1. tetragonal Y3CaSi8 (P-4m2, No. 115): r²SCAN electrons per atom (filled shells, Y 4d) 2.2, band centre from the Fermi level (filled shells, Y 4d) -3.02 eV, electrons per atom (filled shells, Si 3p) 3.0, band centre from the Fermi level (filled shells, Si 3p) -4.46 eV
2. tetragonal InAu2CuTe4 (I-42m, No. 121): r2SCAN+rVV10 electrons per atom (filled shells, In 5p) 1.8, electrons per atom (filled shells, Te 5s) 1.8, band centre from the Fermi level (filled shells, Te 5s) -11.58 eV, electrons per atom (filled shells, Te 5p) 4.4, band centre from the Fermi level (filled shells, Te 5p) -3.09 eV
3. trigonal PdZn2Tl3F9 (P-3m1, No. 164): r²SCAN electrons per atom (filled shells, Tl 6s) 1.9, band centre from the valence band top (filled shells, Tl 6s) -2.31 eV, electrons per atom (filled shells, Tl 6p) 0.5, band centre from the valence band top (filled shells, Tl 6p) -3.81 eV, electrons per atom (filled shells, Zn 3d) 9.9, band centre from the valence band top (filled shells, Zn 3d) -4.24 eV
4. Ce3GaS6 (Cmc21): r²SCAN electrons per atom (filled shells, S 3p) 4.6, band centre from the valence band top (filled shells, S 3p) -3.27 eV
5. monoclinic ZrUSr2O6 (P2_1/c, No. 14): r2SCAN+U electrons per atom (filled shells, U 6d) 1.5, band centre from the valence band top (filled shells, U 6d) -5.20 eV, electrons per atom (filled shells, U 5f) 2.8, band centre from the valence band top (filled shells, U 5f) -1.36 eV, electrons per atom (filled shells, Zr 4d) 1.8, band centre from the valence band top (filled shells, Zr 4d) -5.34 eV
6. monoclinic In5Zn2Ti4 (P2/m, No. 10): r²SCAN electrons per atom (filled shells, In 5p) 2.4, band centre from the Fermi level (filled shells, In 5p) -3.22 eV
7. monoclinic Ti2PaNa3Te6 (C2/m, No. 12): r2SCAN+rVV10 electrons per atom (filled shells, Pa 6d) 2.8, electrons per atom (filled shells, Pa 5f) 1.8, band centre from the Fermi level (filled shells, Pa 5f) -1.44 eV, electrons per atom (filled shells, Ti 3d) 2.8, band centre from the Fermi level (filled shells, Ti 3d) -1.70 eV, electrons per atom (filled shells, Te 5s) 1.7
8. orthorhombic PtPd8Fe2 (Immm, No. 71): r²SCAN electrons per atom (filled shells, Fe 3d) 6.3, band centre from the Fermi level (filled shells, Fe 3d) -4.06 eV, electrons per atom (filled shells, Pd 4d) 9.3, band centre from the Fermi level (filled shells, Pd 4d) -2.75 eV, electrons per atom (filled shells, Pt 5d) 9.0, band centre from the Fermi level (filled shells, Pt 5d) -2.83 eV
9. monoclinic SnPd3Sb (Cm, No. 8): r²SCAN electrons per atom (filled shells, Pd 4d) 9.4, band centre from the Fermi level (filled shells, Pd 4d) -3.30 eV, electrons per atom (filled shells, Sn 5s) 1.4, band centre from the Fermi level (filled shells, Sn 5s) -7.99 eV, electrons per atom (filled shells, Sn 5p) 2.5, band centre from the Fermi level (filled shells, Sn 5p) -3.84 eV
10. Ag2PdF6 (P42/mnm): r²SCAN electrons per atom (filled shells, Ag 4d) 9.8, band centre from the valence band top (filled shells, Ag 4d) -1.03 eV, electrons per atom (filled shells, Pd 4d) 7.7, band centre from the valence band top (filled shells, Pd 4d) -3.85 eV, electrons per atom (filled shells, F 2p) 5.6, band centre from the valence band top (filled shells, F 2p) -4.15 eV
11. tetragonal In2ZnAg6 (P4_2/mnm, No. 136): r²SCAN electrons per atom (filled shells, In 5p) 2.8, band centre from the Fermi level (filled shells, In 5p) -3.35 eV
12. Li3V2(PO4)3 (P21/c): r2SCAN+U electrons per atom (filled shells, V 3d) 3.1, band centre from the valence band top (filled shells, V 3d) -2.34 eV, electrons per atom (filled shells, P 3p) 1.0, band centre from the valence band top (filled shells, P 3p) -6.75 eV, electrons per atom (filled shells, O 2p) 5.1, band centre from the valence band top (filled shells, O 2p) -4.48 eV
13. monoclinic CuCaGe2O6 (C2/c, No. 15): r2SCAN+U electrons per atom (filled shells, Cu 3d) 9.2, band centre from the valence band top (filled shells, Cu 3d) -3.29 eV, electrons per atom (filled shells, Ge 4s) 0.5, band centre from the valence band top (filled shells, Ge 4s) -7.34 eV, electrons per atom (filled shells, Ge 4p) 1.0, band centre from the valence band top (filled shells, Ge 4p) -4.07 eV
14. orthorhombic Ir3V (Pmmn, No. 59): r²SCAN electrons per atom (filled shells, V 3d) 3.9, band centre from the Fermi level (filled shells, V 3d) -2.40 eV, electrons per atom (filled shells, Ir 5d) 7.8, band centre from the Fermi level (filled shells, Ir 5d) -3.91 eV
15. BaScMg2 (P4/mmm): r²SCAN electrons per atom (filled shells, Ba 5p) 6.0, band centre from the Fermi level (filled shells, Ba 5p) -14.17 eV, electrons per atom (filled shells, Sc 3d) 2.1, band centre from the Fermi level (filled shells, Sc 3d) -0.86 eV
16. tetragonal AlCuMg2 (P4mm, No. 99): r²SCAN electrons per atom (filled shells, Cu 3d) 9.8, band centre from the Fermi level (filled shells, Cu 3d) -3.88 eV, electrons per atom (filled shells, Al 3p) 2.9, band centre from the Fermi level (filled shells, Al 3p) -3.71 eV
17. triclinic C13H16N2O2S (P-1, No. 2): r2SCAN+rVV10 electrons per atom (filled shells, C 2p) 2.7, band centre from the valence band top (filled shells, C 2p) -5.00 eV, electrons per atom (filled shells, H 1s) 0.7, band centre from the valence band top (filled shells, H 1s) -5.44 eV, electrons per atom (filled shells, O 2p) 4.6, band centre from the valence band top (filled shells, O 2p) -3.62 eV
18. kieserite-type CoSeO4·H2O: r2SCAN+U electrons per atom (filled shells, Co 3d) 7.2, band centre from the valence band top (filled shells, Co 3d) -2.15 eV, electrons per atom (filled shells, H 1s) 0.4, band centre from the valence band top (filled shells, H 1s) -7.77 eV, electrons per atom (filled shells, Se 4p) 1.4, band centre from the valence band top (filled shells, Se 4p) -6.11 eV
19. monoclinic CrEuF5 (P2_1/c, No. 14): r2SCAN+U electrons per atom (filled shells, Eu 5d) 0.7, band centre from the Fermi level (filled shells, Eu 5d) -7.06 eV, electrons per atom (filled shells, Eu 4f) 6.6, band centre from the Fermi level (filled shells, Eu 4f) -0.46 eV, electrons per atom (filled shells, Cr 3d) 4.0, band centre from the Fermi level (filled shells, Cr 3d) -4.18 eV
20. orthorhombic AuBaSF (Cmme, No. 67): r²SCAN electrons per atom (filled shells, F 2p) 5.7, band centre from the valence band top (filled shells, F 2p) -5.23 eV
21. cubic HgGd (Pm-3m, No. 221): r²SCAN electrons per atom (filled shells, Gd 5d) 2.5, band centre from the Fermi level (filled shells, Gd 5d) -1.73 eV, electrons per atom (filled shells, Gd 4f) 7.0, band centre from the Fermi level (filled shells, Gd 4f) -5.70 eV, electrons per atom (filled shells, Hg 5d) 9.8, band centre from the Fermi level (filled shells, Hg 5d) -7.62 eV
22. K2PuBr4Cl2 (C2/m): r2SCAN+U electrons per atom (filled shells, K 3p) 6.0, band centre from the valence band top (filled shells, K 3p) -12.10 eV, electrons per atom (filled shells, Pu 6d) 2.3, electrons per atom (filled shells, Pu 5f) 4.9, band centre from the valence band top (filled shells, Pu 5f) -1.55 eV, electrons per atom (filled shells, Br 4p) 5.4
23. alpha-ferrous sulfate (Cmcm, No. 63): r2SCAN+U electrons per atom (filled shells, Fe 3d) 6.2, band centre from the valence band top (filled shells, Fe 3d) -3.35 eV, electrons per atom (filled shells, S 3p) 1.2, band centre from the valence band top (filled shells, S 3p) -8.05 eV, electrons per atom (filled shells, O 2p) 5.0, band centre from the valence band top (filled shells, O 2p) -4.82 eV
24. monoclinic PtRhV (C2/m, No. 12): r²SCAN electrons per atom (filled shells, V 3d) 3.8, band centre from the Fermi level (filled shells, V 3d) -2.36 eV, electrons per atom (filled shells, Rh 4d) 8.2, band centre from the Fermi level (filled shells, Rh 4d) -3.08 eV, electrons per atom (filled shells, Pt 5d) 8.9, band centre from the Fermi level (filled shells, Pt 5d) -4.05 eV
25. CdCl2-type cadmium bromide: r2SCAN+rVV10 electrons per atom (filled shells, Cd 4d) 10, band centre from the valence band top (filled shells, Cd 4d) -7.00 eV, electrons per atom (filled shells, Br 4p) 5.6, band centre from the valence band top (filled shells, Br 4p) -1.42 eV
26. Mn2ScO6 (P-31m): r2SCAN+U electrons per atom (filled shells, Mn 3d) 4.7, band centre from the Fermi level (filled shells, Mn 3d) -4.09 eV, electrons per atom (filled shells, Sc 3d) 1.1, band centre from the Fermi level (filled shells, Sc 3d) -3.20 eV, electrons per atom (filled shells, O 2p) 4.9, band centre from the Fermi level (filled shells, O 2p) -2.87 eV
27. tetragonal potassium ozonide (I4/mcm, No. 140): r²SCAN electrons per atom (filled shells, K 3p) 6.0, band centre from the valence band top (filled shells, K 3p) -11.96 eV, electrons per atom (filled shells, O 2p) 4.0, band centre from the valence band top (filled shells, O 2p) -3.75 eV
28. monoclinic YEr2Li3Se6 (C2/m, No. 12): r²SCAN electrons per atom (filled shells, Er 5d) 1.8, electrons per atom (filled shells, Y 4d) 1.8, electrons per atom (filled shells, Se 4p) 4.9, band centre from the valence band top (filled shells, Se 4p) -1.90 eV
29. LuBiRu2O7 (Imma): r²SCAN electrons per atom (filled shells, Bi 6p) 1.2, band centre from the valence band top (filled shells, Bi 6p) -5.45 eV, electrons per atom (filled shells, Ru 4d) 5.9, band centre from the valence band top (filled shells, Ru 4d) -3.55 eV, electrons per atom (filled shells, O 2p) 4.9, band centre from the valence band top (filled shells, O 2p) -4.52 eV
30. hexagonal Al3NiCo2Zr3 (P-62m, No. 189): r²SCAN electrons per atom (filled shells, Al 3p) 2.4, band centre from the Fermi level (filled shells, Al 3p) -2.85 eV
31. monoclinic Cu3Al2Se6O18 (P2_1/c, No. 14): r2SCAN+U electrons per atom (filled shells, Cu 3d) 9.2, band centre from the valence band top (filled shells, Cu 3d) -3.59 eV, electrons per atom (filled shells, Al 3p) 0.8, band centre from the valence band top (filled shells, Al 3p) -5.03 eV, electrons per atom (filled shells, Se 4p) 2.1, band centre from the valence band top (filled shells, Se 4p) -5.13 eV
32. tetragonal MnHf5Sb2 (I4/mcm, No. 140): r²SCAN electrons per atom (filled shells, Hf 5d) 3.2, band centre from the Fermi level (filled shells, Hf 5d) -2.01 eV, electrons per atom (filled shells, Mn 3d) 5.7, band centre from the Fermi level (filled shells, Mn 3d) -2.33 eV, electrons per atom (filled shells, Sb 5s) 1.4, band centre from the Fermi level (filled shells, Sb 5s) -10.61 eV